DFT results

At the ωB97X-D3(BJ) level, gaseous SiH3(iPr-amd)⁻ (doublet, anion of: (N,N'-diisopropylacetamidinato)silane) (remark: the ion is at best metastable) shows a min ∠H-Si-N of 94 °, a ∠(H–Si–N)_max of 164 ° and an angle between two Si–N bonds of 70 °.